crystal; space group; method; remark; energy of mixing from Au2Ag7Sn3 and Au2Ag7In3 in the Amm2 structure [meV/atom]
Au2Ag7InSn2 intermetallic; Amm2; DFT (r2SCAN); doubtful: it includes the strain energy of another functional's geometry; 5.125
Au2Ag7In2Sn intermetallic; Amm2; DFT (r2SCAN); doubtful: it includes the strain energy of another functional's geometry; 3.234